an O vacancy near the interface of amorphous Al2O3 on amorphous InGa3Zn2O8, 4.9 Å into the amorphous InGa3Zn2O8 from interface 1 by HSE06 (remark: one site in one model; shallow levels aren't counted; a lower structure may be missing) → equilibrium charge state for EF = E_VBM of a-InGa3Zn2O8 2 e, thermodynamically stable charge state for EF at the a-InGa3Zn2O8 CBM 0.00 e
interstitial hydrogen near the interface between amorphous HfO2 and the underlying amorphous InGa3Zn2O8, 0.6 Å into the amorphous InGa3Zn2O8 from interface 2, bonded to 1 O at charge +1, bonded to 1 Ga + 1 Hf at charge -1 by TASK (remark: one site in one model; shallow levels aren't counted) → equilibrium charge state for EF = E_VBM of a-InGa3Zn2O8 1 e, thermodynamically stable charge state for EF at the a-InGa3Zn2O8 CBM -1 e